PET-OMAD-S (machine-learned potential) run on ordered Cu2Al0.5Ga0.5S3 (space group #8), under biaxial strain of -1.2% in the (001) plane (remark: without LO-TO splitting) finished: highest phonon wavenumber at q = 0 (without LO–TO splitting) = 439 1/cm
BLYP run on ordered Ba0.5Ca0.5AuBi (space group #164), with the lattice vectors of BaCaAu2Sb2 finished: density of states within about 0.2 eV of the Fermi energy = 0.117 states/eV per atom
r2SCAN+D3(BJ)-ATM run on Ti5TaAu2 (space group #115) finished: calculated band gap = 0.00 eV
hybrid DFT (HSE06) run on BaAlIn2Ge (space group #44) (remark: without LO-TO splitting) finished: highest phonon wavenumber at q = 0 (without LO–TO splitting) = 212 1/cm
DFT (PBEsol) run on WTaPd4 (space group #123) finished: C33 = 311.1 GPa, C44 = 117.3 GPa, isotropically averaged Drude plasma energy = 6.198 eV, intraband plasma frequency ω_p (E ∥ ab) = 6.790 eV, intraband plasma energy for polarisation parallel to the c axis = 4.798 eV, ⟨ρλ⟩ (orientational average) = 7.672 10⁻¹⁶ Ω m²
DFT (PBEsol) run on wurtzite gallium monophosphide, biaxially strained by +1.5% in the (10-10) plane, cell otherwise fixed (remark: doubtful) finished: average high-frequency dielectric constant = 10.60, long-wavelength index of refraction (isotropic average) = 3.256; vs expt.: unstrained GaP (F-43m): electronic permittivity 9.1 (optical dielectric constant), refractive index 3.36 (at 640 nm)
hybrid DFT (HSE06) run on MgSnCu3Ag (space group R3m) (remark: without LO-TO splitting) finished: highest phonon wavenumber at q = 0 (without LO–TO splitting) = 279 1/cm
N12 run on KRbZnSe2 (space group #46) finished: Voigt–Reuss–Hill shear modulus = 9.81 GPa, Young's modulus (Voigt–Reuss–Hill average) = 25.33 GPa, Γ-point frequency of the computational cell's topmost phonon branch = 214.4 1/cm, Poisson's ratio (Voigt–Reuss–Hill average) = 0.291, longitudinal wave velocity of the polycrystalline aggregate = 2.977 km s⁻¹, isotropic aggregate V_S = 1.615 km s⁻¹
DFT (PBEsol) run on In2Ga2Sb3As (space group P3m1) finished: elastic Debye temperature θ_D = 219.9 K
rVV10 run on Sb2S3 (space group P-1) finished: Γ-point frequency of the computational cell's topmost phonon branch = 323.5 1/cm
PET-OMat-S (machine-learned potential) run on NbRh3 (space group #221), under biaxial strain of -2% in the (111) plane finished: elastic strain energy = 21.09 meV atom⁻¹, average in-plane stress (tensile positive) = -11.96 GPa
DFT (PBEsol) run on YRhPO (space group #129) finished: density of states within about 0.2 eV of the Fermi energy = 0.476 states/eV per atom, Voigt–Reuss–Hill shear modulus = 52.12 GPa, Young's modulus (Voigt–Reuss–Hill average) = 136.5 GPa, C11 = 231.1 GPa, C12 = 94.29 GPa, C13 = 79.10 GPa
DFT (LDA) run on YIn3O6 (space group R3) (remark: doubtful: it includes the strain energy of another functional's geometry) finished: formation energy from the elements = -2.37 eV/atom
DFT (r2SCAN) run on ordered Sn0.5Ge0.25Si0.25 (space group #25), at p = 1 GPa finished: density of states within about 0.2 eV of the Fermi energy = 0.032 states/eV per atom
r2SCAN+rVV10 run on ScAs3Se2Te4 (space group #160) finished: hole effective mass (harmonic mean over directions) = 0.518 m_0
DFT (r2SCAN) run on ordered AlAs0.8Sb0.2 (space group #82) (remark: doubtful) finished: electron effective mass m* = 0.32 m_0